DFT results

Q: What does BEEF-vdW give for ZrNiZn₃ (P1̄)?
A: The mean density of states in a window of roughly ±0.4 eV centred on EF is 0.571 states/eV per atom.

Task: estimate the DFT (PBEsol) result for a Pb_Ga center in hexagonal PuGa₃ (1 in 18) (remark: not the ground state).
Answer: mean density of states in a window of roughly ±0.4 eV centred on EF 1.775 states/eV per atom, spin polarisation in the vicinity of the Fermi level 76.78 % and total spin magnetic moment of the cell 32.13 Bohr magnetons

Q: What does HISS give for Hf₃TaSiGe (Aem2)?
A: The mean density of states in a window of roughly ±0.4 eV centred on EF is 0.312 states/eV per atom.

Q: What does MS-PBEl give for Pt₃SSe₃Te₂ (Cm)?
A: The mean density of states in a window of roughly ±0.4 eV centred on EF is 0.230 states/eV per atom.

Task: estimate the hybrid DFT (HSE06) result for a neutral Oᵢ center in Ta₃Si₂ (P4/mbm) (30-atom cell).
Answer: mean density of states in a window of roughly ±0.4 eV centred on EF 0.411 states/eV per atom

Q: What does DFT (PBEsol) give for O substituting for N in Ti4InBiN2 (P-6m2) (1 in 8)?
A: The mean density of states in a window of roughly ±0.4 eV centred on EF is 0.628 states/eV per atom.

Q: What does DFT (PBEsol) give for a neutral Va_Pt center (next to 4 Ag and 8 Pt) in ZrPt₆Ag (P4/mmm) (32-atom cell)?
A: The mean density of states in a window of roughly ±0.4 eV centred on EF is 0.777 states/eV per atom.

Q: What does r²SCAN+rVV10 give for a Fe_Cu center in PtCu₃ (Pm3̄m) (1 in 24)?
A: The mean density of states in a window of roughly ±0.4 eV centred on EF is 0.399 states/eV per atom, the spin polarisation in the vicinity of the Fermi level is -13.19 %, the total spin magnetic moment of the cell is 4.265 Bohr magnetons and the largest atomic spin magnetic moment is 3.457 Bohr magnetons.

Task: estimate the hybrid DFT (HSE06) result for a neutral Zr_Ga center in Zr₄IrGa (P4/mcc) (24-atom cell).
Answer: mean density of states in a window of roughly ±0.4 eV centred on EF 0.876 states/eV per atom

Task: estimate the hybrid DFT (HSE06) result for a neutral Va_P center in Ta₄CoP (I422) (24-atom cell).
Answer: mean density of states in a window of roughly ±0.4 eV centred on EF 0.622 states/eV per atom

Task: estimate the rVV10 result for Au₂Ag₇InSn₂ (Amm2).
Answer: mean density of states in a window of roughly ±0.4 eV centred on EF 0.307 states/eV per atom

Q: What does r²SCAN+rVV10 give for Ir substituting for Co in FeCoNi2B2 (Cm) (1 in 6)?
A: The mean density of states in a window of roughly ±0.4 eV centred on EF is 0.641 states/eV per atom, the spin polarisation in the vicinity of the Fermi level is -55.26 % and the largest atomic spin magnetic moment is 2.774 Bohr magnetons.

Q: What does DFT (PBEsol) give for a Sn_V center in trirutile WV₂O₆ (1 in 8) (remark: doubtful: this method may have relaxed the cell to another structure than the given one)?
A: The mean density of states in a window of roughly ±0.4 eV centred on EF is 0.471 states/eV per atom, the spin polarisation in the vicinity of the Fermi level is 33.93 %, the total spin magnetic moment of the cell is 6.597 Bohr magnetons and the largest atomic spin magnetic moment is 1.156 Bohr magnetons.

Task: estimate the HSE03 result for a Mg_Ti center in TiV₃ (Fm3̄m) (1 in 8).
Answer: mean density of states in a window of roughly ±0.4 eV centred on EF 1.325 states/eV per atom

Task: estimate the hybrid DFT (HSE06) result for a Sn_Zn center in Ca₂ZnGa₄Al₃ (P4̄m2) (1 in 4).
Answer: mean density of states in a window of roughly ±0.4 eV centred on EF 0.176 states/eV per atom

Task: estimate the HISS result for a neutral Mgᵢ center in Ca₂MgPt₇P₃ (I4̄m2) (26-atom cell).
Answer: mean density of states in a window of roughly ±0.4 eV centred on EF 0.214 states/eV per atom

Task: estimate the hybrid DFT (HSE06) result for W substituting for Nb (site 2 of 2) in Zr3TaNb2N6 (P3m1) (1 in 8).
Answer: mean density of states in a window of roughly ±0.4 eV centred on EF 0.246 states/eV per atom

Q: What does hybrid DFT (HSE06) give for an Al_Cd center in Ba₂Cd (I4/mmm) (1 in 9)?
A: The mean density of states in a window of roughly ±0.4 eV centred on EF is 0.845 states/eV per atom.

Task: estimate the DFT (r2SCAN) result for a F_O center (next to 2 Ru) in Ca₂Ru₂O₇ (I4₁/amd) (1 in 28).
Answer: mean density of states in a window of roughly ±0.4 eV centred on EF 0.587 states/eV per atom

Q: What does DFT (PBEsol) give for a neutral Va_Rh center in Rh₂PdSn (I4/mmm) (32-atom cell)?
A: The mean density of states in a window of roughly ±0.4 eV centred on EF is 1.047 states/eV per atom.

Q: What does hybrid DFT (HSE06) give for a neutral Va_Zr center in ZrTi₃C₂S₂ (P3m1) (32-atom cell)?
A: The mean density of states in a window of roughly ±0.4 eV centred on EF is 0.252 states/eV per atom.

Q: What does DFT (LDA) give for a Cd_Nb center (site 3 of 3) in BaNb₇O₉ (P4/mmm) (7.14% Cd)?
A: The mean density of states in a window of roughly ±0.4 eV centred on EF is 0.322 states/eV per atom.

Task: estimate the DFT (PBEsol) result for Sc3Hf5N8 (R-3m).
Answer: mean density of states in a window of roughly ±0.4 eV centred on EF 0.251 states/eV per atom

Q: What does EV93 give for A15 Cr3Rh (Pm-3n)?
A: The mean density of states in a window of roughly ±0.4 eV centred on EF is 1.417 states/eV per atom.